| compound | space group | case | theory | remark | result |
|---|---|---|---|---|---|
| hexagonal PtPdSi | P63mc | - | r2SCAN meta-GGA | - | energy of formation -0.70 eV/atom |
| monoclinic ZnZrHfN | C2/m | 2 + 2 superlattice | PET-OMat-S (machine-learned potential) | - | shear modulus (Hill average) 83.70 GPa; Young's modulus (Hill average) 208.8 GPa; Poisson's ratio (Hill average) 0.247; longitudinal speed of sound in a polycrystal 5.156 km/s; transverse speed of sound in a polycrystal 2.987 km/s; elastic Debye temperature 396.3 K |
| monoclinic LiSeAsS | Pm | - | PET-MAD-S 1.6 (machine-learned potential) | - | volume 20.9 Å³/atom |
| tetragonal InHfN2 | P4/mmm | 3 + 3 superlattice | r2SCAN meta-GGA | - | density of states within about 0.4 eV of the Fermi level 0.174 states/eV per atom |
| tetragonal Cu3MgBa2P4 | P-4m2 | - | DFT (PBEsol) | - | volume 18.5 Å³/atom |
| HfZrSe2Te2 | P3m1 | 1 + 1 superlattice | DFT-LDA | doubtful: it includes the strain energy of another functional's geometry | energy of formation -1.08 eV/atom |
| HfNi4Hg | F-43m | - | SCAN | doubtful: it includes the strain energy of another functional's geometry | energy of formation -0.32 eV/atom |
| trigonal MoCrMg2N4 | P-3m1 | 2 + 2 superlattice | r2SCAN-L | - | theoretical band gap 0.00 eV |
| monoclinic AuAgGeO2 | C2/c | - | HSE06 hybrid DFT | - | theoretical band gap 1.71 eV |
| PbFCl-type NdSF | - | - | r2SCAN0 | - | largest spin moment on one atom 2.730 μB |
| tetragonal Zn4RhCoMn2 | P4/mmm | 1 + 1 superlattice | HSEsol | - | theoretical band gap 0.00 eV |
| LaFI2 | - | atomically thin sheet, two layers, turned 180°, I over La | PET-MAD-S 1.6+D3(BJ) (machine-learned potential) | - | binding energy of the two layers 0.224 J/m² |